Calculated properties

Crystal & System & Theory & Remark & Result \\
\hline
single oxygen vacancy co-decorated with H and F near the amorphous HfO2/amorphous InGaZn4O7 heterointerface & in the amorphous HfO2, 0.2 Å away from interface 1 & HISS & one site in one model; one charge is only metastable; includes a wider rearrangement of the stack; the same calculation in HSE06 missed its lab check & defect level (+2/0) above E_V of a-InGaZn4O7 4.44 eV \\
near-interfacial H_i defect in an a-Al2O3/a-InGaZn4O7 stack & z = 3.9 Å into a-InGaZn4O7 (z = 0 at interface 2), nearest bonded atoms 1 O at q = +1, 1 In and 1 Zn at q = -1 & HISS & one site in one model; a metastable level in HSE06; its depth differs with its charge; the same calculation in HSE06 missed its lab check & defect level (0/-1) above E_V of a-InGaZn4O7 1.56 eV \\